When Cr1 Nb1 S4 (space group Cmmm) (+2% uniaxial strain along [001]) is calculated with PBEsol, the lattice constant a is 7.985 Å, the unit-cell edge length b is 8.114 Å, the cell length c is 3.424 Å, the crystallographic density D_x is 4.089 g/cm^3, the mean NN distance is 2.337 Å and the shortest center-to-vertex distance in the Cr coordination polyhedron is 2.300 Å.
We ran PBE on Cd1 Mg1 O6 Zn4 (space group P3m1) and found that its lattice constant a is 3.335 Å, its cell length c is 16.28 Å, its crystallographic density D_x is 5.233 g/cm^3 and its mean NN distance is 2.012 Å.